Q: What does PBEsol+D3 give for CrB-type CaSi [Cmcm, no. 63]?
A: The density of states within about 0.2 eV of the Fermi energy is 0.475 states/eV per atom and the average Fermi velocity is 3.683 10⁵ m/s.

Q: What does DFT-HSE06 give for As2GaIn2Sb [P3m1, no. 156] (+1.6% axial strain in the [0001] direction)?
A: The density of states within about 0.2 eV of the Fermi energy is 0.037 states/eV per atom.

Task: estimate the DFT-HSE06 result for MoW2 [Fmmm, no. 69].
Answer: density of states within about 0.2 eV of the Fermi energy 0.334 states/eV per atom and average Fermi velocity 9.418 10⁵ m/s

Task: estimate the optB88-vdW result for MgAuSb [F-43m].
Answer: density of states within about 0.2 eV of the Fermi energy 0.163 states/eV per atom, average Fermi velocity 6.980 10⁵ m/s, ħω_p (directional average) 2.897 eV and direction-averaged ρλ 42.12 10⁻¹⁶ Ω m²

Task: estimate the DFT-PBEsol result for NiAs-type CoS [P63/mmc].
Answer: density of states within about 0.2 eV of the Fermi energy 0.817 states/eV per atom and average Fermi velocity 3.130 10⁵ m/s

Q: What does DFT (LDA) give for Ti2SnN [R-3m]?
A: The density of states within about 0.2 eV of the Fermi energy is 0.673 states/eV per atom and the average Fermi velocity is 3.973 10⁵ m/s.

Task: estimate the SCAN result for CrPt3 [Pm-3m, no. 221] (cell parameters taken from CrAu3).
Answer: density of states within about 0.2 eV of the Fermi energy 1.497 states/eV per atom, average Fermi velocity 2.832 10⁵ m/s, near-E_F spin polarization 48.94 % and largest single-site spin moment (m_max) 3.471 μ_B
Experimentally, unstrained CrPt3 (Pm-3m) has an ordered moment of 2.22 μB (for Cr, 300 K, ordered alloy).

Task: estimate the r2SCAN+rVV10 result for NiV2 [Fmmm, no. 69].
Answer: density of states within about 0.2 eV of the Fermi energy 0.960 states/eV per atom and average Fermi velocity 3.474 10⁵ m/s